At the DFT-r2SCAN level, F₆HgLiRh (space group P-31c) shows a field gradient Vzz (Hg) of -4.93 ×10²¹ V/m² and a field gradient's asymmetry (Hg) of 0.00.

According to r²SCAN+SOC, Fe₃V₅ (space group P4/mmm) has a magnetic anisotropy constant of 0.056 MJ/m³ and a magnetic anisotropy energy of 0.0045 meV per magnetic atom.

According to r²SCAN+rVV10, I41md TaP(001) on Fd-3m Ge(111) has an interface dipole of -0.29 eV.

According to a learned potential, Se₀.₇₁Sb₀.₁₆Ge₀.₀₈Si₀.₀₅ glass has a mean coordination of 2.446.

At the DD-RSH-CAM level, antisite antimony on the indium sublattice in AlInSb₂ (space group I-42d) (remark: further charges may be stable) shows a transition level above valence band (+2/+1) of 0.37 eV.

At the DFT-r2SCAN level, Ir-193 Mossbauer data on IrNiZn (space group C2/m) shows a quadrupole splitting (Ir) of -0.59 mm/s, a field gradient Vzz (Ir) of -3.45 ×10²¹ V/m² and a field gradient's asymmetry (Ir) of 0.84.

According to r²SCAN+SOC, electrons in TeSe (space group P1) (remark: The undoped crystal's own electrons and holes change the coefficient by 10 μV/K or more up to 10¹⁸ per cm³ at 600 K and up to 10¹⁹ at 900 K, and the second set's often at heavier doping and lower temperature too. Those values hang on the gap, and on giving electrons and holes the same relaxation time. r2SCAN usually makes a gap too narrow. HSE06 gives these bands a gap of 0.86 eV) has a highest power factor over relaxation time (300 K) of 13 ×10¹⁰ W/(m K² s), a highest power factor over relaxation time (600 K) of 40 ×10¹⁰ W/(m K² s) and a highest power factor over relaxation time (900 K) of 67 ×10¹⁰ W/(m K² s).

According to DFT-r2SCAN, cubic samarium oxide (at 300 K) has a lattice thermal conductivity in 100 nm grains of 5.0 W/(m K), an isochoric heat capacity of 2.11 MJ/(m³ K), a heat capacity weighted anharmonic linewidth percent of frequency of 1.5 and a cubic forces at classical thermal displacements percent of harmonic of 15.

At the DFT-r2SCAN level, CoNiTi₄ (space group F-43m) shows an elastic constant (C44) of 37.1 GPa.

At the r²SCAN+SOC level, CrF₈GaNa₂ (space group Cmmm) shows a magnetic anisotropy constant of 0.051 MJ/m³ and a magnetic anisotropy energy of 0.048 meV per magnetic atom.

At the r²SCAN+SOC level, Mn₃NRh antiperovskite shows a magnetic anisotropy constant of -0.39 MJ/m³ and a magnetic anisotropy energy of -0.049 meV per magnetic atom.

According to DFT-HSE06, a chromium-on-titanium substitution in titanium-oxygen glass (33.3 at.% Ti and 66.7 at.% O) (mean over sites) (remark: this method missed its lab check; a learned potential made the glass) has a vertical level above valence band (charge +2 to +1) of 2.50 eV and a vertical level below conduction band (charge +2 to +1) of 1.74 eV.

According to r²SCAN+rVV10, AlSY₃ (space group Pnma) has a resistivity times mean free path along worst axis of 162 ×10⁻¹⁶ Ω m².

According to DD-RSH-CAM, Zr on Sc's site in AgScS2 (space group P-3m1) (remark: further charges may be stable) has a transition level above valence band (+1/0) of 1.98 eV, a transition level below conduction band (+1/0) of 0.23 eV, a transition level above valence band (0/-1) of 2.20 eV and a transition level below conduction band (0/-1) of 0.01 eV.

According to DFT-r2SCAN, IrLi₆O₆ (space group R-3) has a quadrupole coupling size (Ir) of 11.7 MHz and a highest NQR line (Ir) of 5.87 MHz.

At the r²SCAN with HSE06 band edges level, an antimony-on-tin substitution in Al₂B₂F₂O₆Sn (space group I4₁/amd) (remark: further charges may be stable) shows a transition level below conduction band (-2/-3) of 0.39 eV.

According to DFT-r2SCAN, RuZn₃ (space group I4/mmm) has a magnon bandwidth of 487 meV and a fastest magnon speed of 24 km/s.

At the r²SCAN+rVV10 shifted to the HSE06 gap level, C₂₀H₁₂Cl₄N₂ (space group P2₁/c) shows a Abbe number of 6.2.

At the r²SCAN+rVV10 level, tetragonal NbAs(001) on an orthorhombic GeS(100) substrate shows an interface dipole of 0.69 eV.

According to DFT-r2SCAN, SiGe₃ covered by amorphous Sc₂O₃ (remark: a learned potential made the glass; this method failed its lab check) has an insulator density of 3.718 g/cm³ and an insulator's optical permittivity of 4.258.

At the r²SCAN+rVV10 with HSE06 band edges level, the orthorhombic LaBO₃(101)/sillenite-type Bi₁₂SiO₂₀(100) heterojunction shows a conduction offset (film less substrate) of 2.81 eV.

According to r²SCAN+SOC, Co₂PdZn₈ (space group Immm) has an orbital moments (spins along [102], Co) of 0.081 μB.

At the r²SCAN shifted to the HSE06 gap level, C₃FeN₃Sr₃ (space group P-3) shows a calculated onset above band gap of 0.47 eV, an onset of direct absorption at 10 per μm of 1.37 eV, a direct absorption at 589 nm of 2.7 per μm and an efficiency of an ideal solar cell 0.5 μm thick by direct absorption of 17.7 %.

According to DFT-r2SCAN, the 197Au Mössbauer spectrum of Ca5AgAu2 (space group I4/mcm) has a quadrupole splitting (Au) of -1.03 mm/s, a field gradient Vzz (Au) of -9.63 ×10²¹ V/m² and a field gradient's asymmetry (Au) of 0.25.

According to DFT-r2SCAN, Ca6MgAg (space group I4/mmm) has a plasma frequency of 3.26 eV, a rms Fermi velocity of 4.48 ×10⁵ m/s, a resistivity times mean free path of 23.4 ×10⁻¹⁶ Ω m², a lowest plasma frequency of 2.11 eV, a highest plasma frequency of 3.70 eV and a resistivity times mean free path along best axis of 18.9 ×10⁻¹⁶ Ω m².

According to DFT-r2SCAN, IrRuSnZr (space group I-4m2) has a field gradient Vzz (Ru) of 1.67 ×10²¹ V/m².

According to DFT-r2SCAN, Au-197 Mossbauer data on AlAuCuZr (space group P6₃mc) has a quadrupole splitting (Au) of -0.08 mm/s, a field gradient Vzz (Au) of -0.72 ×10²¹ V/m² and a field gradient's asymmetry (Au) of 0.00.

At the r²SCAN+SOC level, B₂CoMn₂ (space group P4/mbm) shows a magnetic anisotropy constant of -0.059 MJ/m³ and a magnetic anisotropy energy of -0.0056 meV per magnetic atom.

According to DFT-r2SCAN, Mn₃NPd antiperovskite has a rms displacement along one axis at 298 K (Mn) of 0.076 Å, a rms displacement along one axis at 298 K (Pd) of 0.079 Å and a rms displacement along one axis at 298 K (N) of 0.069 Å.

At the r²SCAN with HSE06 band edges level, a tantalum-on-zirconium substitution in HZO (HfZrO₄) (space group Cmmm) (in the growth that favours it most) (remark: further charges may be stable) shows a formation energy with Fermi level in mid gap of -1.42 eV.

According to DFT-r2SCAN, Ir-193 Mossbauer data on IrPY (space group P2₁3) has a quadrupole splitting (Ir) of 3.90 mm/s, a field gradient Vzz (Ir) of 25.3 ×10²¹ V/m² and a field gradient's asymmetry (Ir) of 0.00.

At the r²SCAN+rVV10 level, Au-197 Mossbauer data on Au₃Bi₄Y₃ (space group I-43d) shows a quadrupole splitting (Au) of 0.09 mm/s, a field gradient Vzz (Au) of 0.85 ×10²¹ V/m² and a field gradient's asymmetry (Au) of 0.00.